According to HSE06-D3(BJ) on r²SCAN+rVV10 geometries, one Ne atom on free-standing monolayer h-BN with a four-atom hole (one N and its three neighbours) whose 6 rim atoms each carry one H (at the physisorption minimum) has a calculated band gap at Γ for a periodic sheet of 74 atoms of 5.53 eV. According to r²SCAN+rVV10, an adatom of Al on free-standing monolayer 2H-WS2 (remark: depends on the cell's size; not checked against measurements) has a binding energy of the free neutral atom to the sheet (positive if bound) of 1.18 eV.